Simulation summary

wurtzite GaN (P63mc), Ca on Ga's site next to Sc on Ga's site, charge 0, spin 1/2, about C1 symmetry, nucleus: Ga with 4 N at 1.93 to 1.95 Å, 3.36 Å from the atom with the most spin by r2SCAN on HSE06 geometries (remark: the isotropic part lacks core polarization; in a test radical the isotropic part was over 25% off the all-electron value) -> A_iso(⁶⁹Ga) -15.5 MHz, dipolar hyperfine coupling T(⁶⁹Ga) (A∥ = A_iso + 2T) 0.56 MHz
α-cristobalite SiO2(101) with 4.9 single silanols per nm², reaction O-Sn(NMe2)3* + H2O2 → O-Sn(NMe2)2(OOH)* + HNMe2 (co-reactant's ligand exchange; following O-H* + Sn(NMe2)4 → O-Sn(NMe2)3* + HNMe2; the grafted Sn is bonded to one O of the surface), 1.63 nm² cell by rev-vdW-DF2//r2SCAN+rVV10 (remark: not checked against measurements) -> E_ads before reaction (negative = bound) -0.90 eV, overall reaction energy ΔE (isolated reactants → isolated products) -0.27 eV, ΔE_rxn (separated reactants → separated products, best site found) -0.40 eV, ΔE (separated reactants → adsorbed products, before desorption) -1.12 eV, energy cost of releasing the product molecule from the surface into the gas phase 0.86 eV
a-In–Ga–Zn–O with cation ratio In:Ga:Zn = 2:1:3, O atom (bonded to 2 In and 2 Zn; 2.67 Å from the defect) at an O vacancy holding two H (charge +2; as one H on metal and a hydroxyl; the missing O was bonded to 3 In and 1 Zn; nearest metals In at 2.0 Å, Zn at 2.3 Å, In at 2.4 Å, In at 2.8 Å and Zn at 2.8 Å) by LAK on r2SCAN geometries (remark: such values missed their lab check; a learned potential made the glass) -> ¹⁷O QCC (C_Q) -2.15 MHz
bare Si(100), with buckled dimers (p(2×2)), F atom (bonded to Ta; F-Ta 1.83 Å) of intact adsorbed TaF5, coverage 0.85 per nm² by HSE06 ΔSCF on r2SCAN+rVV10 geometries (remark: not checked against measurements; partly dissociated, with a bond stretched by over 18%; less sure, as electrons probably drifted into a level that the hole pulls down) -> core-level F 1s binding-energy shift relative to F bonded to Ta in gaseous TaF5, a mean over 5 such atoms -1.60 eV
sapphire (aluminum(III) oxide), mercury substituting for aluminum, charge 0, spin 1/2, about C1 symmetry, nucleus: O with 3 Al at 1.87 to 2.02 Å and 1 Hg at 2.20 Å, with the most spin by HSE06 -> ¹⁷O Fermi contact term -53.8 MHz, ¹⁷O anisotropic HFCC A_aniso (A∥ = A_iso + 2A_aniso) -42.8 MHz, C_Q(¹⁷O) -4.46 MHz, electric field gradient asymmetry parameter 0.66, Voronoi spin population of the atom 0.247 electrons, site-projected net spin of s character (PAW sphere) 0.008 electrons
moly disulfide (P63/mmc), 2H polytype, pure shear stress on the (10-10) plane in the [-12-10] direction by r2SCAN+rVV10 -> Cauchy shear stress at 1.4% shear strain 1.20 GPa, Cauchy shear stress at 3.5% shear strain 2.96 GPa, Cauchy shear stress at 7% shear strain 5.70 GPa, Cauchy shear stress at 10.5% shear strain 8.05 GPa, Cauchy shear stress at 14% shear strain 9.82 GPa
dangling bond on a germanium atom with two Ge and one O nearest neighbors, in the vicinity of the Al2O3/Ge(001) interface, 0.3 Å into the Ge from interface 2, the lower (001) face of Ge against Al2O3, total charge 0, reaction: Ge-H + H′2 → Ge-H′ + HH′ by r²SCAN (remark: one path at one site in one model; more than one step, with one saddle converged; not checked against measurements) -> ΔE_TS relative to a lone neutral passivated DB and H2 gas 1.97 eV
substitutional Ru on Si sites at the MoSi2(110)/TiN(111) interface (tetragonal MoSi2, Ti-terminated TiN), one impurity atom per 0.71 nm², near-coincidence match of 4:9 surface cells, in-plane rotation 0.1°, misfit accommodated by straining TiN 0.9% and 0.6% by PBEsol (remark: the same calculation in r2SCAN missed its lab check; an idealized interface, with no sites tried inside the TiN; the conductor would break within itself first) -> solute-induced change in the work of separation per solute atom in the Rice-Wang model, solute on the TiN side after fracture (negative = embrittling) 0.88 eV
bixbyite yttrium sesquioxide, silicon substituting for yttrium, charge +2, C1 but nearly C2 symmetry, atom: the defect's Si, with 4 O as neighbours by r²SCAN -> on-site force constant along the stiffest axis (all other atoms fixed) 35.9 eV/Å², on-site force constant along the intermediate principal axis (all other atoms fixed) 34.0 eV/Å², smallest eigenvalue of the on-site force-constant matrix with all other atoms held fixed 31.6 eV/Å²
antipolar orthorhombic (Pbca) Hf0.5Zr0.5O2 with Ho on 12.5% of the cation sites and compensating vacancies on 3.12% of the O sites, stress-free, one quasi-random Hf14Zr14Ho4O62 cell by PBEsol (remark: not checked against measurements) -> energy above the polar orthorhombic phase (Pca2_1) -0.5 meV per formula unit
a-GaZnO (Ga:Zn = 2:1), O atom (bonded to 3 Ga; 3.22 Å from the defect) at an O vacancy with two H 3.4 and 5.8 Å away (charge +2; as one H on metal and a hydroxyl; the missing O was bonded to 2 Ga and 1 Zn; the metals nearest to the vacant site are Ga at 1.7 Å, Ga at 2.0 Å, Zn at 2.2 Å, Ga at 3.3 Å and Zn at 3.4 Å) by r²SCAN (remark: not checked against measurements; a learned potential made the glass; includes a lasting rearrangement of the glass; without the cell's charged background, about 0.2 eV higher per unit of positive charge; with the core hole its sign may differ) -> O 1s binding energy shift without final-state effects, relative to the O average in the defect-free film 0.63 eV, O 1s binding energy shift without final-state effects, relative to the same atom in the absence of the defect 0.01 eV
amorphous InGaZnO4 slab bearing 6.9 OH per square nanometer of surface, band of the O-H stretch of hydrogen-bonded OH bonded to two Zn (one mode per cell) at the reacting site after the step O-H* + O-ZnEt* → (O)2Zn* + C2H6 (earlier: ZnEt2 binds at O-H and loses Et as C2H6), cell covering 1.2 square nanometres by PBEsol (remark: one small patch, and a learned potential made the glass; the product may have lower forms) -> d_avg of the bonds involved in the stretching mode 0.988 Å
hydroxylated monoclinic HfO2(-111), with 2.3 terminal OH, 2.3 bridging OH and 2.3 H2O per nm², Si atom (bonded to 3 C and Cl) of intact adsorbed SiMe3Cl, coverage 0.76 per nm² by PBEsol ΔSCF on r2SCAN+rVV10 geometries (remark: its lab check passed, but had no case like this) -> Si 2p3/2 BE (vs. E_vac of the adsorbate-free surface, one-point calibration to experiment) 106.46 eV
As on Ga's site with added H near the interface of Al2O3 on As-terminated In0.5Ga0.5As(001), 2.3 Å below the upper Al2O3/As-terminated In0.5Ga0.5As(001) interface (interface 1), in the In0.5Ga0.5As by HSE06 (remark: one site in one model; this method missed its lab check) -> isotropic 75As hyperfine parameter at the most spin-polarized atom in charge state 0 699.6 MHz
a-In–Ga–Zn–O with cation ratio In:Ga:Zn = 3:2:1, O atom (bonded to 1 Ga and 3 Zn at 1.85 to 2.20 Å), no defects, quench #6 by r²SCAN (remark: such values missed their lab check; a learned potential made the glass; the sign means little, as η is near 1) -> ¹⁷O QCC (C_Q) -3.20 MHz, quadrupolar asymmetry parameter η_Q 0.93
single lead atom on the (0001) face of ruthenium by r2SCAN+rVV10 (remark: the program warned about an electronic state) -> nearest-neighbour distance to Ru at the saddle point for the most facile hop 2.74 Å, h_TS of the easiest hop (zero at the clean surface's outermost atom) 2.36 Å, net atomic charge from Bader analysis at the saddle of the easiest hop 0.39 e, magnitude of the Hirshfeld atomic spin population N↑ − N↓ of the adatom at the easiest hop's saddle point 0.00 μB
bilayer of HfSSe (S-Hf-Se from the bottom) with its upper layer shifted 5/6 of the cell's long diagonal from AbC CaB stacking, bottom-up stacking notation with anions in capitals, the AbC AbC registry lies at 1/3 by r2SCAN+rVV10 (remark: not checked against measurements) -> stacking energy relative to AbC AbC 52.12 meV per unit cell, interlayer distance between facing atomic planes 3.455 Å, electrostatic potential offset between vacuum plateaus (top minus bottom) -110.0 mV
gas-phase dissociative electron attachment e⁻ + MnCp(CO)(SMe2) → MnCp(CO)⁻ + Me2S by ωB97M-V//ωB97X-D3(BJ) (remark: not checked against measurements; spin-contaminated) -> 0 K thermochemical limit for the reaction 0.16 eV
a-InGaO (In:Ga = 2:1), O atom (neighbours Ga at 1.82 Å (which has 4 O), In at 2.04 Å (5 O), In at 2.19 Å (6 O)), pristine, quenched model 4, 1 eV broadening, energies calibrated against the measured ZnO peak by r2SCAN with half a core hole (remark: such values missed their lab check; a learned potential made the glass) -> leading-edge position of the O K-edge XAS at σ_abs = 0.25 Mb 531.82 eV, O K-edge XAS centroid (528–548 eV) 538.85 eV, position of the 1st of 4 absorption peaks at the O K edge 533.9 eV, O K-edge absorption peak energy (2nd of 4 peaks) 537.6 eV, O K-edge absorption peak energy (3rd of 4 peaks) 540.6 eV, energy of the 4th of 4 peaks in the oxygen K-edge X-ray absorption spectrum 544.4 eV
AlSb (F-43m) with Ge on 1.56% of the Sb sites (2.7×10²⁰ cm⁻³), periodic array of neutral dopants, at the undoped r2SCAN+rVV10 lattice, no spin-orbit coupling by r²SCAN (remark: not checked against measurements) -> height of the valence-band maximum (VBM) above the Fermi energy 0.109 eV, conduction band edge energy measured from the Fermi level 1.556 eV
entrance-channel complex of the gas-phase SnH(CH3)3 + BH3 → SnH2(CH3)2 + BH2CH3 exchange reaction, spin singlet by ωB97X-D3(BJ) -> length of the Sn–C bond that is cleaved in the reaction 2.12 Å, MBO of the Sn–C bond that breaks in the reaction 1.09, length of the B–H bond that is cleaved in the reaction 1.23 Å, MBO of the B–H bond that breaks in the reaction 0.77, Sn–H distance (bond formed in the reaction) 2.22 Å, MBO(Sn–H) for the bond formed during the reaction 0.18
Cu at the Σ9 (114)[1-10] symmetric tilt grain boundary in fcc Rh, 0.82 solute atoms per nm² by PBEsol (remark: the same calculation in r2SCAN missed its lab check) -> segregation energy at the most stable site, relative to the most stable site in bulk Rh (negative = bound) -0.26 eV
an extra Ga atom in amorphous Al3O3N, mean over cells' lowest sites by HSE06 on r2SCAN geometries (remark: not checked against measurements; a learned potential made the glass) -> transition level (3+/+) above E_v 2.18 eV
OsAl (Pm-3m), osmium vacancy diffusion, matrix self-diffusion by r²SCAN (remark: not checked against measurements; an upper bound; activation energies built on it missed their lab check) -> barrier to long-range 3D migration 2.83 eV